DFT-HSE06 predicts that LaGaSe2 (R-3m) has a theoretical electronic band gap of 1.4 eV.